First-principles data

crystal; symmetry; method; bulk modulus [GPa]
B4NP2As; Pmm2, orthorhombic; GFN1-xTB (tight binding); 184
lanthanum iridium gallium silicide La2Ir4GaSi3; P-4m2, tetragonal; SevenNet-0 (machine-learned potential); 150
yttrium copper silicide YCuSi; P4/nmm, tetragonal; PET-OMat-S (machine-learned potential); 89
Sn5Si10C; P3m1, trigonal; MACE-MPA-0 (machine-learned potential); 64